Computed values

We ran HSE on SrZn2AlSi (Imm2, no. 44) (constrained to the CaZn2AlSi lattice) and found that its DOS near EF (about ±0.2 eV) is 0.170 states/eV per atom.

When LaPt4Pd (F-43m, no. 216) is calculated with vdW-DF2, the DOS near EF (about ±0.2 eV) is 0.543 states/eV per atom.